DFT results

At the ωB97M-V//r2SCAN+rVV10 level, AlCl3 on β-Si3N4(0001) (6.0 Cl/nm², 6.0 NH/nm²) (molecular adsorption, coverage 0.67 nm⁻²) (remark: not checked against measurements; counts from the monomer, though the vapour can be largely dimers) shows an adsorption energy, defined as E(adsorbate/surface) − E(surface) − E(free adsorbate) of -0.52 eV.
According to vdW-DF2, HfCp2Me2 adsorbed on bare Mo(110) (molecular adsorption, coverage 0.89 nm⁻²) (remark: the same calculation in r2SCAN+rVV10 missed its lab check; partly dissociated, with a bond stretched by over 18%; at best metastable, as a reacted form is lower in r2SCAN+rVV10) has an adsorption energy, defined as E(adsorbate/surface) − E(surface) − E(free adsorbate) of -0.10 eV.